DFT results

At the DD-PBE0 on HSE06 geometries level, an arsenic-for-oxygen substitution (As_O) in baddeleyite (zirconia) (charge +2, spin 1/2, on the O site with 3 Zr at a mean 2.09 Å, about C1 symmetry, nucleus: Zr with 6 O at 2.05 to 2.21 Å and 1 As at 2.58 Å, 2.58 Å from the atom with the most spin) (remark: this charge is never the stable one; the isotropic part lacks core polarization) shows an axial ⁹¹Zr hyperfine coupling b (A∥ = a + 2b) of -5.62 MHz.